{"compound": "Zn2SnO4(001) (Imma) [spinel (100)] covered by Al(100) (Fm-3m)", "method": "r2SCAN+rVV10 with HSE06 band edges", "remark": "this method failed a lab check: a barrier's change between two metals on one substrate", "electron barrier [eV]": -0.0522, "hole barrier [eV]": 2.87}
{"compound": "CuNbO3(021) (C2/m) covered by YIr2(111) (Fd-3m)", "method": "r2SCAN+rVV10 with HSE06 band edges", "remark": "this method failed a lab check: a barrier's change between two metals on one substrate", "electron barrier [eV]": 0.398, "hole barrier [eV]": 1.84}
{"compound": "AgInO2(11-20) (R-3m) covered by ZrTe(11-20) (P-6m2)", "method": "r2SCAN+rVV10 with HSE06 band edges", "remark": "this method failed a lab check: a barrier's change between two metals on one substrate", "electron barrier [eV]": -0.101, "hole barrier [eV]": 1.72}
{"compound": "P63/mmc Nb2GaC(0001) on R-3m RbLuSe2(0001)", "method": "r2SCAN+rVV10 with HSE06 band edges", "remark": "this method failed a lab check: a barrier's change between two metals on one substrate", "electron barrier [eV]": 2.65, "hole barrier [eV]": 0.00558}
{"compound": "1L-ZrS2 on a Bi(01-12) electrode", "method": "r2SCAN+rVV10 with HSE06 band edges", "remark": "this method failed a lab check: a barrier's change between two contacts, against spectra", "electron barrier [eV]": 0.287, "hole barrier [eV]": 1.70}
{"compound": "P42/mnm CoGa3(100) on Amm2 BaTiO3(100)", "method": "r2SCAN+rVV10 with HSE06 band edges", "remark": "this method failed a lab check: a barrier's change between two metals on one substrate", "electron barrier [eV]": 0.268, "hole barrier [eV]": 3.25}
{"compound": "LiB3O5(100) (Pna2_1) covered by MoO2(100) (P4_2/mnm)", "method": "r2SCAN+rVV10 with HSE06 band edges", "remark": "this method failed a lab check: a barrier's change between two metals on one substrate", "electron barrier [eV]": 3.39, "hole barrier [eV]": 5.03}
{"compound": "TlErS2(0001) (R-3m) covered by Ag(111) (Fm-3m)", "method": "r2SCAN+rVV10 with HSE06 band edges", "remark": "this method failed a lab check: a barrier's change between two metals on one substrate; 4f levels left out", "electron barrier [eV]": 1.04, "hole barrier [eV]": 0.769}
{"compound": "MgTe(10-10) (P6_3mc) covered by W(111) (Im-3m)", "method": "r2SCAN+rVV10 with HSE06 band edges", "remark": "this method failed a lab check: a barrier's change between two metals on one substrate", "electron barrier [eV]": 1.55, "hole barrier [eV]": 1.56}
{"compound": "Im-3m W(100) on I-43d Bi4Si3O12(100)", "method": "r2SCAN+rVV10 with HSE06 band edges", "remark": "this method failed a lab check: a barrier's change between two metals on one substrate", "electron barrier [eV]": 2.19, "hole barrier [eV]": 2.65}
{"compound": "Pd3P2S8(0001) (P-3m1) covered by Pt(111) (Fm-3m)", "method": "r2SCAN+rVV10 with HSE06 band edges", "remark": "this method failed a lab check: a barrier's change between two metals on one substrate", "electron barrier [eV]": 1.39, "hole barrier [eV]": 1.14}
{"compound": "Na3AgO2(110) (Ibam) covered by Au(100) (Fm-3m)", "method": "r2SCAN+rVV10 with HSE06 band edges", "remark": "this method failed a lab check: a barrier's change between two metals on one substrate", "electron barrier [eV]": 1.76, "hole barrier [eV]": 0.538}